ωB97M-V//r2SCAN+rVV10 run on hydroxylated m-ZrO2(-111) with 4.5 bridging OH groups per nm², reaction O-H* + O-Hf(NEtMe)3* → (O)2Hf(NEtMe)2* + HNEtMe (later ligand exchange; following O-H* + Hf(NEtMe)4 → O-Hf(NEtMe)3* + HNEtMe; the grafted Hf is bonded to two O of the surface), 1.33 nm² simulation cell (remark: not checked against measurements; other bonds change too) finished: reaction energy to the separated products = 1.68 eV, desorption energy of the gaseous product = 0.67 eV
ωB97M-V//r2SCAN+rVV10 run on dimerized (100) face of Si0.5Ge0.5 (2×1 reconstruction, every dimer atom singly H-terminated), reaction Si-H* + HfCl4 → Si-Cl* + HfHCl3, 1.22 nm² periodic slab model (remark: not checked against measurements; one random arrangement of the alloy) finished: reaction energy from the separated reactants to the adsorbed products = 0.35 eV, overall energy change of reaction from isolated reactants to isolated products = 1.07 eV, desorption energy of the gaseous by-product = 0.72 eV
RPBE//r2SCAN+rVV10 run on Pt(111) with a terrace F density of 0.9 per nm², etch step *Pt + *F → PtF(g) (the Pt is an adatom, and takes F from the terrace), in-plane supercell area: 1.07 nm2 (remark: not checked against measurements; another form of the site takes a further ligand with no barrier; its electronic state is in doubt) finished: reaction energy to the adsorbed products, before desorption = -1.09 eV
HSE06-D3(BJ)//r2SCAN+rVV10 run on otherwise H-passivated Si(001)-2×1 surface, reaction SiHCl* → Si* + HCl(g) (elimination from an adsorbed fragment; the group's Cl leaves with one of its own H atoms) bridging the two atoms of one dimer (Si and Si), 2.36 nm² simulation cell (remark: not checked against measurements) finished: reaction energy to the separated products = 2.53 eV, reaction energy to the adsorbed products, before desorption = 2.34 eV, desorption energy of the gaseous product = 0.18 eV
optB88-vdW//rev-vdW-DF2 run on WOF3* → WOF2* + F* on W(110) (remark: this method puts whole depositions too far uphill) finished: ΔE_rxn (species adsorbed separately) = 0.15 eV
RPBE//rev-vdW-DF2 run on CH2C(O)CC(C)O* → CHC(O)CC(C)O* + H* on Mo(321) (remark: not checked against measurements) finished: ΔE_rxn (species adsorbed separately) = -0.62 eV
optB88-vdW//r2SCAN+rVV10 run on a-Ta2O5 with a surface OH coverage of 4.7 per nm², reaction HfCl4 → HfCl3* + Cl*, 1.27 nm² periodic slab model (remark: not checked against measurements; one patch of a glass that a learned potential made; the slab has a lower form) finished: reaction energy from the separated reactants to the adsorbed products = -1.93 eV
rev-vdW-DF2 run on elementary step SiCl3* + * → SiCl2* + Cl* on Mo5Si3(110) with Si termination (remark: not checked against measurements) finished: ΔE_rxn (species adsorbed separately) = -0.82 eV
RPBE//rev-vdW-DF2 run on decomposition of Al(N(CH3)2)2* to Al(N(CH3)2)* and N(CH3)2* on the Al/Ni-terminated (110) surface of NiAl (remark: this method puts whole depositions too far uphill) finished: ΔE_rxn (species adsorbed separately) = 0.53 eV
rev-vdW-DF2 on r2SCAN+rVV10 geometries run on p-OSG (SiCOH) with 2 CH3 per 3 Si (cell composition Si27C18O45H54), reaction Si-CH3 + HCl → Si-Cl + CH4 of one molecule with one Si-CH3 bond, at one 1.84 Å bond picked for a low transition state, with the attacked Si bonded to O at 1.61, O at 1.63, O at 1.63 and C at 1.84 Å, and the leaving C to 3 H and 1 Si at angles of 111°, 111° and 112° to the bond (remark: the same calculation in r2SCAN+rVV10 missed its lab check on reaction energies; the glass is a bond-switching model) finished: ΔE_rxn (vs. free molecule + empty glass, by-product removed to the gas phase, negative = favourable) = -1.02 eV
RPBE//rev-vdW-DF2 run on *CH3NC + *O → *CH2NC + *OH on Ni(111) (remark: not checked against measurements) finished: ΔE_rxn (species adsorbed separately) = 0.70 eV
r2SCAN+rVV10//rev-vdW-DF2 run on the reaction CCCC* → CCC* + C* on Si-terminated IrSi(011) (axes b < a < c) (remark: not checked against measurements) finished: ΔE_rxn (species adsorbed separately) = 0.91 eV
r2SCAN+rVV10//rev-vdW-DF2 run on the reaction Ta((CH3)3CN)(N(CH3)2)(NH)* → Ta((CH3)3CN)(HN(CH3)2)N* on N-terminated ε-TaN(10-11) (remark: this method puts whole depositions too far uphill) finished: ΔE_rxn (species adsorbed separately) = 0.53 eV
optB88-vdW//r2SCAN+rVV10 run on a-Al2O3 with a surface OH coverage of 7.2 per nm², reaction O-H* + SiMe2(C2H4CF3)(NMe2) → O-SiMe2(C2H4CF3)* + HNMe2 (SiMe2(C2H4CF3)(NMe2) = (dimethylamino)dimethyl(3,3,3-trifluoropropyl)silane), 1.11 nm² periodic slab model (remark: not checked against measurements; one patch of a glass that a learned potential made; the slab has a lower form) finished: overall energy change of reaction from isolated reactants to isolated products = -1.33 eV
r2SCAN+rVV10 run on clean ruthenium (0001) surface, reaction RuO4 → RuO3* + O* at a full inhibitor layer of (dimethylamino)trimethylsilane (bound by SiMe3(NMe2) → SiC5H14N* + ½ H2; 1.9 per nm²), 1.57 nm² periodic slab model (remark: not checked against measurements; the inhibitors move aside, over an unknown barrier) finished: reaction energy from the separated reactants to the adsorbed products = -4.75 eV
rev-vdW-DF2//r2SCAN+rVV10 run on a-InGaZnO4 with a surface OH coverage of 6.9 per nm², reaction O-H* + HfCl4 → O-HfCl3* + HCl at a full inhibitor layer of butanethiol (bound by BuSH + OH* → C4H9S* + H2O; 5.2 per nm²), 1.16 nm² periodic slab model (remark: not checked against measurements; one patch of a glass that a learned potential made; the slab has a lower form) finished: overall energy change of reaction from isolated reactants to isolated products = -0.37 eV
rev-vdW-DF2 run on reaction Co(tmeda)Cl2* + Si* → Co(tmeda)Cl* + SiCl* on Co/Si-terminated CoSi(100), tmeda: tetramethylethylenediamine (remark: this method puts whole depositions too far uphill) finished: ΔE_rxn (species adsorbed separately) = 0.19 eV
RPBE//rev-vdW-DF2 run on MoO(OH)Cl2* → MoO(OH)Cl* + Cl* on the Mo/N-terminated β-Mo2N(001) surface (remark: this method puts whole depositions too far uphill) finished: ΔE_rxn (species adsorbed separately) = 0.20 eV
ωB97M-V//r2SCAN+rVV10 run on amorphous HfO2 with 6.7 OH per nm², reaction O-H* + Hf(NMe2)4 → O-Hf(NMe2)3* + HNMe2 (Hf(NMe2)4 = tetrakis(dimethylamido)hafnium) at a full inhibitor layer of methanesulfonic acid (bound by MeSO3H + OH* → CH3SO3* + H2O; 4.2 per nm²), less one molecule per cell,, 1.19 nm² cell (remark: not checked against measurements; one patch of a glass that a learned potential made; the reference layer relaxed to a lower form; the separated products may be too high) finished: overall energy change of reaction from isolated reactants to isolated products = -1.04 eV
optB88-vdW//rev-vdW-DF2 run on reaction MoI* + H* → Mo* + HI* on Si-terminated hexagonal MoSi2(10-11) (remark: this method puts whole depositions too far uphill) finished: ΔE_rxn (species adsorbed separately) = 2.28 eV
optB88-vdW//rev-vdW-DF2 run on Al(CH3CH(CH2)CH3)3Cl* → Al(CH3CH(CH2)CH3)3* + Cl* on the Al-terminated Al3Ti(110) surface (remark: this method puts whole depositions too far uphill) finished: ΔE_rxn (species adsorbed separately) = 0.20 eV
RPBE//r2SCAN+rVV10 run on otherwise clean Si(001)-2×1, with one Ga atom just under the site, reaction Cl* + H* → HCl(g) (recombinative desorption) at the two atoms of one dimer (Si-Cl and Si-H), 2.36 nm² cell (remark: not checked against measurements) finished: reaction energy to the separated products = 2.27 eV
rev-vdW-DF2//r2SCAN+rVV10 run on SiOCH, modeled as methylated amorphous SiO2 with 2.8 Si-CH3 and 1.4 OH per nm², reaction [C2H3O2]* + CoCp2 → C5H5* + [C2H3O2]Co(C5H5) (CoCp2 = bis(cyclopentadienyl)cobalt) at a full inhibitor layer of acetic acid (bound by AcOH + OH* → C2H3O2* + H2O; 0.7 per nm²), 1.45 nm² periodic slab model (remark: not checked against measurements; one patch of a glass that a learned potential made; the by-product is still bonded; the slab may have a lower form) finished: reaction energy ΔEr from isolated reactants to the intermediate before by-product release = 1.15 eV
optB88-vdW//r2SCAN+rVV10 run on TiN(111) capped by 1 ML O in the next-layer N positions, with one in three O bearing H, reaction O-H* + RuO4 → O* and (RuO4·H)*, 0.93 nm² periodic slab model (remark: not checked against measurements) finished: reaction energy from the separated reactants to the adsorbed products = -4.08 eV